Crystal & Symmetry & Method & Result \\
\hline
Ba$_3$Sn$_2$Sb$_2$ & C2/m, monoclinic & r2SCAN+rVV10 & V$_{zz}$(Sn) -12.9 ×10²¹ V/m²; EFG asymmetry (Sn) 0.43; V$_{zz}$(Sb) 31.4 ×10²¹ V/m²; EFG asymmetry (Sb) 0.01; Sb quadrupolar coupling magnitude 412 MHz; highest ν$_{NQR}$(Sb) 123 MHz \\
YCu$_3$Al$_2$ & P6/mmm, hexagonal & r2SCAN & d$_{NN}$(Cu–Al) 2.48 Å; d$_{NN}$(Y–Al) 3.04 Å \\
Y$_2$RuPtC & P4/mmm, tetragonal & r2SCAN & Re ε$_r$ at 633 nm wavelength -3.5; imaginary part of the dielectric function at 633 nm 9.3 \\
NbSe5 & Cmcm & HSE06 & theoretical electronic band gap 0.0 eV \\